Computed values

Mg<sub>4</sub>CrSTe<sub>4</sub> [I-4, no. 82] by PET-OMat-S (machine-learned potential) (remark: doubtful: it relaxed to a cell whose proportions differ from the given one's by over 8%; without LO-TO splitting) -> ω<sub>max</sub>(Γ) 299 cm^-1